Simulation summary

rhombohedral lanthanum aluminate in R-3c, Co incorporated on the Al sublattice, total magnetic moment 3 μB for q = -1 and 2 μB for q = -2 by r²SCAN + one-dimensional multiphonon theory with HSE06 coupling (remark: depends on where the coupling is taken; such values missed their lab check badly, and real capture can be far faster) => electron-capture cross section of the -1 charge state at room temperature, direct multiphonon process 4.2e-19 cm²